Calculated properties

Crystal  Symmetry  Case  Functional  Electron affinity [eV]
Ga3AlN2P2(11-20) slab  R3m  5.3 Å film  DFT (LDA)  4.83